Computed values

r2SCAN+rVV10 predicts that Sn<sub>5</sub>S<sub>7</sub> [P-3m1, #164] has a unit-cell parameter a of 3.871 Å, a lattice parameter c of 21.46 Å, a ρ of 4.876 g/cm3, an average nearest-neighbour interatomic distance of 2.665 Å, a smallest first-neighbour distance of tin of 2.609 Å and a longest Sn–neighbour distance in the first coordination sphere of 2.929 Å.
r²SCAN gives Mo<sub>5</sub>Ni<sub>4</sub> [I4/mmm, #139] (-1% strain applied along the [110] axis) a unit-cell parameter a of 8.169 Å, a lattice parameter c of 3.585 Å, a ρ of 9.920 g/cm3, an average nearest-neighbour interatomic distance of 2.576 Å, a smallest first-neighbour distance of nickel of 2.568 Å and a longest Ni–neighbour distance in the first coordination sphere of 2.759 Å.
GGA-PBEsol gives MnCo<sub>2</sub>Al<sub>5</sub> [I4/mmm, #139] a unit-cell parameter a of 3.851 Å, a lattice parameter c of 13.72 Å, a ρ of 5.023 g/cm3 and an average nearest-neighbour interatomic distance of 2.485 Å.
GGA-PBEsol predicts that BaCuSn2 [Cmcm] has a unit-cell parameter a of 4.735 Å, a cell parameter along the b axis of 19.23 Å, a lattice parameter c of 4.624 Å, a ρ of 6.913 g/cm3 and an average nearest-neighbour interatomic distance of 2.862 Å.